First-principles data

compound; system; method; result
gaseous TaEt2; -; PBE0-D3(BJ); "Ta-C distance (centre to ligand) 2.020 Å; intrinsic atomic orbital charge on the central Ta 0.50 e; Bader charge on the central Ta 1.01 e"
gaseous TaMe⁻; quartet, anion of: methyltantalum; ωB97X-D3(BJ); Ta-C distance 2.198 Å
gaseous Ta(vinyl)Cl4; -; PBE0-D3(BJ); "Ta-C distance (centre to ligand) 2.118 Å; shortest Ta-Cl distance (centre to ligand) 2.276 Å; longest Ta-Cl distance (centre to ligand) 2.313 Å; intrinsic atomic orbital charge on the central Ta 1.34 e; Bader charge on the central Ta 2.54 e"
gaseous TaMe; -; PBE0-D3(BJ); "Ta-C distance (centre to ligand) 2.063 Å; intrinsic atomic orbital charge on the central Ta 0.27 e; Bader charge on the central Ta 0.45 e"
gaseous Ta(CH2Ph)Cl4; -; PBE0-D3(BJ); "Ta-C distance (centre to ligand) 2.170 Å; shortest Ta-Cl distance (centre to ligand) 2.277 Å; longest Ta-Cl distance (centre to ligand) 2.320 Å; intrinsic atomic orbital charge on the central Ta 1.34 e; Bader charge on the central Ta 2.51 e"
gaseous Ta(CH3)3Cl2; -; PBE0-D3(BJ); "Ta-C distance (centre to ligand) 2.135 Å; Ta-Cl distance (centre to ligand) 2.318 Å; intrinsic atomic orbital charge on the central Ta 1.48 e; Bader charge on the central Ta 2.44 e"
gaseous TaMeCl4⁻; doublet, anion of: tetrachloro(methyl)tantalum; ωB97X-D3(BJ); "Ta-C distance 2.146 Å; shortest Ta-Cl distance (center to ligand) 2.347 Å; longest Ta-Cl distance (center to ligand) 2.417 Å; smallest C-Ta-Cl angle 89 degrees; largest C-Ta-Cl angle 115 degrees; smallest Cl-Ta-Cl angle 90 degrees"